Calculated properties

## AgGeS2Se (C2/m)
r²SCAN+D3(BJ) results
shortest Ag–neighbor distance in the first coordination shell: 2.495 angstrom
maximum distance from Ag to its first-shell neighbors: 2.597 angstrom